Calculated properties

Within r²SCAN, Ag13Al2 (space group P-1) is found to have a shortest Ag–Al distance of 2.80 Å and a minimum Ag–Ag interatomic distance of 2.82 Å.